Q: What does GGA-PBEsol give for monoclinic Bi3S3Se (P21/m, No. 11)?
A: The formation energy per atom is -0.3 eV/atom.

Q: What does HSE give for the (11-20) surface plane of trigonal Al2La3Mg (P-3m1, No. 164) (t_film = 8.0 Å)?
A: The work function is 3.3 eV.